Computed values

According to DFT-PBEsol, chlorine diffusion along the Σ11 (332)[1-10] symmetric tilt grain boundary in face-centered cubic copper (remark: the same calculation in r2SCAN missed its lab check) has a migration barrier of the pair of substitutional Cl and a vacancy on Cu sites (along [1-10]) of 0.75 eV, a migration barrier of the pair of substitutional Cl and a vacancy on Cu sites (along [11-3]) of 1.28 eV, a migration barrier of the Cl interstitial or interstitialcy (along [1-10]) of 0.28 eV and a migration barrier of the Cl interstitial or interstitialcy (along [11-3]) of 1.51 eV.